[DFT-PBEsol] (010) monoclinic PdNiSi2 surface (space group P2_1/m), d_slab = 8.5 Å: N(E) within ~0.2 eV of EF = 0.409 states/eV per atom
[RPBE] VW2Si6 (space group Fmmm), (001) surface, 20.4 Å film: workfunction = 4.21 eV
[DFT-PBE] (100) monoclinic ordered W0.6Mo0.4 surface (space group C2/m), d_slab = 7.0 Å: N(E) within ~0.2 eV of EF = 0.872 states/eV per atom
[MACE-MPA-0+D3(BJ) (machine-learned potential)] In9Ga3Se9Te2S (space group P31m): bulk elastic modulus = 27 GPa
[hybrid DFT (HSE06)] monoclinic AlGa3PBi2Sb (space group Cm): theoretical bandgap = 0.34 eV
[DFT (LDA)] monoclinic SnGe2 (space group Cm): N(E) within ~0.4 eV of EF = 0.098 states/eV per atom
[DFT-PBE] (100) tetragonal Na2HgO2 surface (space group I4/mmm), d_slab = 6.9 Å: conduction band minimum below the vacuum level = 2.26 eV
[DFT-PBE] Li2PdGa (space group F-43m): heat of formation = -0.54 eV atom⁻¹